Calculated properties

crystal; symmetry; system; functional; volume [Å³/atom]
ZnTaNi2 intermetallic; P4/mmm; -; DFT-HSE06; 12.9
BaSbO3; C2/m; +1.5% uniaxial strain along [001]; DFT-HSE06; 15.2